Simulation summary

Calculations on the 193Ir Mössbauer spectrum of NbCo2Ir in P4/mmm with r2SCAN yield a ΔE$_{Q}$(Ir) of -0.84 mm/s, an electric field gradient (EFG) V$_{zz}$ at iridium nuclei of -5.43 ×10²¹ V/m² and an Ir-site field-gradient asymmetry parameter of 0.00.
With r2SCAN, we obtain for the 193Ir Mössbauer spectrum of HfZr2Ir2In3 in Amm2 a ΔE$_{Q}$(Ir) of 3.85 mm/s, an electric field gradient (EFG) V$_{zz}$ at iridium nuclei of 25.0 ×10²¹ V/m² and an Ir-site field-gradient asymmetry parameter of 0.05.
Calculations on Au-197 Moessbauer spectrometry of intermetallic BaAu$_{2}$Sn$_{4}$ in P4$_{2}$/mnm, #136 with r2SCAN yield a ΔE$_{Q}$(Au) of 0.58 mm/s, an electric field gradient (EFG) V$_{zz}$ at gold nuclei of 5.41 ×10²¹ V/m² and an Au-site field-gradient asymmetry parameter of 0.33.
Calculations on Au-197 Moessbauer spectrometry of intermetallic AuZn$_{2}$Ga in P2$_{1}$/m, #11 with r2SCAN yield a ΔE$_{Q}$(Au) of 2.30 mm/s, an electric field gradient (EFG) V$_{zz}$ at gold nuclei of 20.3 ×10²¹ V/m² and an Au-site field-gradient asymmetry parameter of 0.64.
Calculations on Au-197 Moessbauer spectrometry of AuK$_{5}$O$_{2}$Br$_{2}$ in Pbam, #55 with r²SCAN+rVV10 yield a ΔE$_{Q}$(Au) of -6.19 mm/s, an electric field gradient (EFG) V$_{zz}$ at gold nuclei of -58.3 ×10²¹ V/m² and an Au-site field-gradient asymmetry parameter of 0.08.
Calculations on Au-197 Moessbauer spectrometry of intermetallic PtCu$_{4}$Au in Pmmm, #47 with r2SCAN yield a ΔE$_{Q}$(Au) of -0.99 mm/s, an electric field gradient (EFG) V$_{zz}$ at gold nuclei of -8.21 ×10²¹ V/m² and an Au-site field-gradient asymmetry parameter of 0.93.
Calculations on Au-197 Moessbauer spectrometry of scandium gold tin nitride (Sc$_{4}$AuSnN) in Cmcm, #63 with r2SCAN yield a ΔE$_{Q}$(Au) of 4.16 mm/s, an electric field gradient (EFG) V$_{zz}$ at gold nuclei of 38.9 ×10²¹ V/m² and an Au-site field-gradient asymmetry parameter of 0.23.
With r2SCAN, we obtain for Ir-193 Moessbauer spectrometry of intermetallic Mg$_{2}$RuIrSn$_{4}$ in Amm2, #38 a ΔE$_{Q}$(Ir) of -1.26 mm/s, an electric field gradient (EFG) V$_{zz}$ at iridium nuclei of -8.15 ×10²¹ V/m² and an Ir-site field-gradient asymmetry parameter of 0.19.